* monoclinic Pd5Si (Cm, monoclinic): r2SCAN bare intraband plasma frequency ħω_p 5.43 eV, minimum Drude plasma frequency over polarization directions 4.86 eV, Q_LSP (−ε′/ε″) at 633 nm 0.44, solar absorptance of an opaque sample 36 %, visible transmittance T_vis at a film thickness of 10 nm 28 %, width of the energy range where the principal components of Re ε differ in sign 0.00 eV